[r2SCAN] Co3ZnGa3 in Pmc21: crystallographic density D_x = 8.34 g cm⁻³, decomposition energy (negative if stable) = 19 meV per atom, atomization energy per atom = 3.60 eV per atom, N(E_F) = 0.26 per eV per atom
[r2SCAN] CsBiMoSe5 in P3: crystallographic density D_x = 4.07 g cm⁻³, decomposition energy (negative if stable) = 184 meV per atom, atomization energy per atom = 3.22 eV per atom
[r2SCAN] ZrCoPd2 in P42/mmc: crystallographic density D_x = 9.68 g cm⁻³, decomposition energy (negative if stable) = 160 meV per atom, atomization energy per atom = 5.13 eV per atom, N(E_F) = 0.43 per eV per atom
[r²SCAN+U+rVV10] Bi2NiO5 in P-1: crystallographic density D_x = 9.12 g cm⁻³, decomposition energy (negative if stable) = 45 meV per atom
[r2SCAN] GeS3 in Pna2_1: crystallographic density D_x = 2.72 g cm⁻³, atomization energy per atom = 3.40 eV per atom; vs lab value: GeS3 (amorphous): density 2.5 g/cm³
[r²SCAN+U] BeIn2O4 in Pnma, spin-paired calculation: crystallographic density D_x = 6.33 g cm⁻³
[r2SCAN] divanadium carbide (V2C) in Pnnm: crystallographic density D_x = 5.86 g cm⁻³, atomization energy per atom = 6.22 eV per atom, N(E_F) = 0.381 per eV per atom; vs lab value: V2C (hexagonal, P63/mmc): density 5.75 g/cm³ (theoretical (fully dense))
[PBEsol] NbVN2 in P6_3/mmc: crystallographic density D_x = 7.49 g cm⁻³, decomposition energy (negative if stable) = 150 meV per atom, N(E_F) = 0.55 per eV per atom
[r²SCAN+rVV10] Co2NbTe6 in P6_3/mmc: crystallographic density D_x = 7.49 g cm⁻³, decomposition energy (negative if stable) = 21 meV per atom, atomization energy per atom = 3.82 eV per atom, N(E_F) = 0.54 per eV per atom
[r²SCAN+U] Er6Mn5O18 in P2_1/c: crystallographic density D_x = 8.19 g cm⁻³, decomposition energy (negative if stable) = 34 meV per atom
[r2SCAN] Ta2MoN5 in Cmcm: crystallographic density D_x = 8.73 g cm⁻³, decomposition energy (negative if stable) = 139 meV per atom, atomization energy per atom = 6.56 eV per atom, N(E_F) = 0.23 per eV per atom
[r²SCAN+rVV10] InNbRuS5 in P1: crystallographic density D_x = 4.93 g cm⁻³, decomposition energy (negative if stable) = 83 meV per atom, atomization energy per atom = 4.81 eV per atom, N(E_F) = 0.13 per eV per atom
[r2SCAN] YCoSi in P4/nmm: crystallographic density D_x = 5.55 g cm⁻³, decomposition energy (negative if stable) = -37 meV per atom, atomization energy per atom = 5.22 eV per atom, N(E_F) = 0.45 per eV per atom
[r2SCAN] TaNbSi2N6 in Pbcn: crystallographic density D_x = 5.93 g cm⁻³, decomposition energy (negative if stable) = 94 meV per atom, atomization energy per atom = 6.38 eV per atom
[r²SCAN+rVV10] Ga4SnSb2Te in I-42m: crystallographic density D_x = 5.51 g cm⁻³, decomposition energy (negative if stable) = 21 meV per atom, atomization energy per atom = 3.15 eV per atom
[r2SCAN] Sc2Ta2N in C2/m: crystallographic density D_x = 9.27 g cm⁻³, decomposition energy (negative if stable) = 38 meV per atom, atomization energy per atom = 6.60 eV per atom, N(E_F) = 0.79 per eV per atom